{"formula": "clean (100) surface of TiN", "case": "reaction [C5H4N]* + Mo(PhEt)2 → [C5H4N]Mo(PhEt)* + PhEt (Mo(PhEt)2 = bis(ethylbenzene)molybdenum) at a full inhibitor layer of pyridine (bound by pyridine → C5H4N* + ½ H2; 4.5 per nm²), at a gas pressure of 10 Pa, in a 1.78 nm² simulation cell", "xc": "transition-state theory on optB88-vdW//r2SCAN+rVV10", "remark": "not checked against measurements; a structure isn't fully relaxed; from a constrained structure, not a true saddle; its electronic state is in doubt; the final products' energy is unknown; with estimated vibrations", "log10 of the net rate per site in s⁻¹ at 150 °C, ignoring competing reactions": -63.1, "log10 of the net rate per site in s⁻¹ at 250 °C, ignoring competing reactions": -51.4, "log10 of the net rate per site in s⁻¹ at 350 °C, ignoring competing reactions": -43.4}
{"formula": "InGaZnO4 in a low-density amorphous state at 5.24 g/cm³", "case": "In atom (bonded to 5 O; 3.91 Å from the defect) at an O vacancy (charge +2; the missing O was bonded to 1 Ga and 2 Zn; nearest metals Zn at 1.9 Å, Zn at 2.0 Å, Ga at 2.2 Å, Zn at 3.3 Å and Ga at 3.5 Å)", "xc": "r2SCAN", "remark": "such values missed their lab check, which had only other elements; a learned potential made the glass", "¹¹⁵In NQCC (C_Q) [MHz]": 155, "quadrupolar asymmetry parameter ηQ": 0.43}
{"formula": "In-Ga-Zn oxide (amorphous, 3:2:1 metal atomic ratio)", "case": "O atom (bonded to 2 Ga at 1.81 to 1.83 Å), quenched structure 1, no defects", "xc": "r2SCAN", "remark": "such values missed their lab check; a learned potential made the glass", "C_Q (e²qQ/h) of ¹⁷O [MHz]": 4.89, "quadrupolar asymmetry parameter ηQ": 0.35}
{"formula": "Mo substituting for Si at the coincidence interface of tetragonal MoSi2(110) with Si-terminated 3C-SiC(111)", "case": "0.71 nm² per antisite atom, 4:9 surface unit cells, rotation angle 0.1°, misfit strains of -2% and -2.3% taken up by SiC", "xc": "PBEsol", "remark": "not checked against measurements; an idealized interface, with no sites tried inside the SiC", "impurity segregation energy at the most favourable site with respect to a substitutional lattice site in bulk MoSi2 (negative = exothermic) [eV]": -3.51}
{"formula": "a-SiBCN containing 8 at.% H (Si28B24N54C8H10 cell)", "case": "reaction Si-N + HF → Si-F + H-N of one molecule with one Si-N bond, one representative bond of length 1.74 Å between the attacked Si (bound to 4 N) and the departing N (bound to 1 B and 2 Si, at 116° and 121° to the bond)", "xc": "rev-vdW-DF2 on r2SCAN+rVV10 geometries", "remark": "barely checked against measurements; the glass is a bond-switching model; other bonds change too; this glass's gap and easiest reactions may be those of defects; probably about 0.2 eV too low, to judge by coupled cluster on molecules; the attacked bond doesn't fully break", "E(TS) − E(free molecule) − E(empty glass) [eV]": 0.78, "activation energy Ea from the lowest-energy pre-reaction state at the bond [eV]": 0.62}
{"formula": "zinc- and hafnium-codoped wurtzite AlN, with 16.7% and 16.7% of cation sites occupied, respectively", "case": "(0001) growth plane, +3% biaxial strain, disorder represented by a single quasi-random Al32Zn8Hf8N48 supercell", "xc": "PBEsol", "remark": "not checked against measurements", "longitudinal acoustic velocity along c (open circuit) [km s⁻¹]": 6.95}
{"formula": "amorphous SiO2 with 4.1 OH per 100 Å² of surface", "case": "reaction [C4H9O3P]H* + HfCl4 → [C4H9O3P]HfCl3* + HCl at a full inhibitor layer of butylphosphonic acid (bound by BuPO3H2 + OH* → PC4H10O3* + H2O; 3.4 per nm²), less one molecule per cell,, at a gas pressure of 10 Pa, in a 1.45 nm² simulation cell", "xc": "transition-state theory on HSE06-D3(BJ)//r2SCAN+rVV10", "remark": "not checked against measurements; from a constrained structure, not a true saddle; one patch of a glass that a learned potential made; the constraint may raise the top; the products lie above the transition state; the slab has a lower form; with estimated vibrations", "Arrhenius activation energy of the surface reaction starting from the adsorbed state at 250 °C [eV]": 0.54, "log10 of the forward rate constant from the adsorbed state (s⁻¹) at 250 °C": 7.9, "log10 of the reaction probability per surface collision at 250 °C": 0.0}
{"formula": "SiHF2 adsorbed on Ru(0001)", "xc": "RPBE//rev-vdW-DF2", "remark": "the same calculation in rev-vdW-DF2 missed its lab check", "formation energy taking HF(g), SiH4(g) and H2(g) as reference states [eV]": -3.57}